Simulation summary

Within r2SCAN+rVV10 with HSE06 band edges, the BaSe(100)/PbS(100) interface is found to have a valence offset (film less substrate) of -1.03 eV and a conduction offset (film less substrate) of 1.19 eV.
R-3c PrAlO3(10-14) on P21/c La2Si2O7(011), fit 2 was studied in r2SCAN+rVV10 with HSE06 band edges (remark: 4f levels left out), where its valence offset (film less substrate) equals -0.365 eV and its conduction offset (film less substrate) equals -1.87 eV.
Within r2SCAN+rVV10 with HSE06 band edges, the Sc$_2$O$_3$(100)/HfGeO$_4$(001) interface is found to have a valence offset (film less substrate) of 0.456 eV and a conduction offset (film less substrate) of -0.102 eV.
Within r2SCAN+rVV10 with HSE06 band edges, F-43m AlSb(110) on P-3m1 CaMg2Sb2(10-11) is found to have a valence offset (film less substrate) of -0.150 eV and a conduction offset (film less substrate) of 0.230 eV.
Within r2SCAN+rVV10 with HSE06 band edges, the hexagonal MoS$_2$(0001)/Ba$_3$P$_{14}$(011) interface is found to have a valence offset (film less substrate) of 0.722 eV and a conduction offset (film less substrate) of -0.267 eV.
Within r2SCAN+rVV10 with HSE06 band edges, the V$_2$O$_5$(001)/FeAs$_2$(001) interface is found to have a valence offset (film less substrate) of -1.82 eV and a conduction offset (film less substrate) of -0.311 eV.
Within r2SCAN+rVV10 with HSE06 band edges, the rhombohedral BaTiO$_3$(11$\bar{2}$0)/SnO$_2$(110) interface, coincidence cell 3 is found to have a valence offset (film less substrate) of 0.303 eV and a conduction offset (film less substrate) of 1.12 eV.
Within r2SCAN+rVV10 with HSE06 band edges, the Rb$_2$Se$_3$(010)/ScF$_3$(100) interface is found to have a valence offset (film less substrate) of 5.37 eV and a conduction offset (film less substrate) of -1.88 eV.